Compound & Symmetry & System & Theory & Remark & γ$_{surf}$ [J/m^2] \\
\hline
In$_2$S$_2$Se$_2$Zn(210) slab & F$\bar{4}$3m & - & r2SCAN meta-GGA & - & 0.39 \\
La32BTe23 & I-4 & (121) surface & r2SCAN+rVV10 & - & 0.94 \\
Cu3As & I-43d & (110) surface & r2SCAN meta-GGA & - & 0.82 \\
Ba$_5$Ge$_4$S$_3$(100) slab & P2$_1$/m & - & r2SCAN meta-GGA & - & 0.38 \\
AsCo$_2$Sn(100) slab & P2$_1$/c & - & r2SCAN+rVV10 & - & 1.57 \\
InPt$_3$Sn$_5$(051) slab & Imm2 & - & r2SCAN+rVV10 & - & 0.90 \\
OV$_3$(010) slab & C2/m & - & DFT (PBEsol) & - & 2.38 \\
Cd$_3$HgO$_{14}$Ta$_4$(110) slab & C2/m & - & r2SCAN meta-GGA & may be polar & 1.19 \\
HfSi$_2$V(010) slab & Pbam & - & r2SCAN meta-GGA & - & 2.14 \\
CdCl$_3$In(001) slab & Pnma & - & r2SCAN+rVV10 & - & 0.18 \\
Ag$_2$Al$_6$Au$_2$Cu$_6$Ni$_3$(001) slab & I4/mmm & spin-restricted & r2SCAN meta-GGA & - & 1.02 \\
Fe$_4$Si$_2$Zr(110) slab & Pnnm & - & r2SCAN meta-GGA & - & 2.10 \\
MoNi$_2$Ta$_3$(133) slab & Fmm2 & spin-restricted & r2SCAN meta-GGA & - & 3.07 \\
Al$_2$GaHf(101) slab & I4/mmm & - & r2SCAN meta-GGA & - & 1.65 \\
As$_2$Pd$_2$Sr(104) slab & I4/mmm & - & r2SCAN meta-GGA & - & 0.70 \\
MgIn2 & I4/mmm & (103) surface & r2SCAN+rVV10 & perhaps lowered by a distortion & 0.57 \\